Computed values

- CdTe2 (P-421m): DFT-HSE06 calculated direct band gap 1.84 eV
- ScMoO2(OH)2 (Fdd2, no. 43): r2SCAN+U magnetic moment 0.00 Bohr magnetons per atom
- Hf3Pt15Cu2 (P4mm): DFT-PBE magnetic moment 0.00 Bohr magnetons per atom
- KCr3F9 (C2/c): r2SCAN+U magnetic moment 0.00 Bohr magnetons per atom
- CsPbLaF6 (Cmcm, no. 63): DFT-PBE theoretical density 5.53 g/cm3, E_coh per atom 4.88 eV per atom
- YNiIr (Imma, no. 74): DFT-r2SCAN theoretical density 11.46 g/cm3, energy relative to competing phases -34 meV atom⁻¹, E_coh per atom 5.97 eV per atom, N(EF) 0.80 per eV per atom
- calcite-type BaCO3: DFT-r2SCAN magnetic moment 0.00 Bohr magnetons per atom
- CoO2H (Pnnm, no. 58): DFT-PBEsol magnetic moment 0.00 Bohr magnetons per atom
- Tl2Sn2S5 (C2/c, no. 15): r2SCAN+rVV10 (remark: the crystal is unstable) energy release (−ΔE) on reactive uptake of O2 4.38 eV per molecule
- Cu2CdSe6 (P21/c): DFT-r2SCAN magnetic moment 0.00 Bohr magnetons per atom
- PbCuF4 (I4/mcm, no. 140): DFT-r2SCAN transport spin polarization for the optimal current direction 0.0 %, largest altermagnetic band splitting 0.00 eV, avg. altermagnetic splitting ΔE_avg 0.000 eV, stabilization energy of the best altermagnetic state over the best non-altermagnetic state -1.7 meV per magnetic atom
- LiFe2F6 (C2/m, no. 12): r2SCAN+U (remark: the magnetic order is undecided) magnetic moment 0.11 Bohr magnetons per atom